First-principles data

Q: What does PW91 give for trigonal Al2LaO6Sc [P-3m1, trigonal] (+1% equibiaxial strain in (10-10))?
A: The hole effective mass (harmonic mean over directions) is 1.761 mₑ.

Task: estimate the PBEsol result for cubic HfNbO6PbSr [F-43m, cubic].
Answer: lattice parameter a 8.130 Å, crystal density 8.186 g/cm^3, mean distance to the closest neighbouring atom 2.184 Å, smallest first-neighbour distance of hafnium 2.060 Å and maximum first-shell bond length around hafnium 2.060 Å